DFT results

[r²SCAN+rVV10] BaCa2Bi2 in Cmc21: V/N = 37 Å³/atom
[HSE06] ZnInPS in Pca21: calculated band gap Eg = 2.2 eV